Calculated properties

Ge2 In3 La3 Ni1 (P-62m), (10-10) surface, film 19.4 angstroms in thickness by optB88-vdW (remark: doubtful: it includes the strain energy of another functional's geometry) => surface formation energy 0.98 J m-2
Al5 Ga1 La2 (Amm2), (010) surface, film 16.5 angstroms in thickness by GGA-PBEsol => surface formation energy 1.27 J m-2